CuAu-ordered Ga0.5Al0.5N, external pressure of 5 GPa; PBE0; theoretical band gap: 5.1 eV
K2Ti2O5 (potassium titanium oxide) in C2/m, monoclinic; HSE06; theoretical band gap: 5.1 eV
LaAg3Al2 intermetallic in P6/mmm, hexagonal; r2SCAN; theoretical band gap: 0.0 eV
TiN (titanium nitride) in P63/mmc, hexagonal, P63/mmc starting geometry; HSEsol; theoretical band gap: 0.0 eV; vs experimental value: TiN (phase not stated): band gap = 0 eV (metallic, no gap)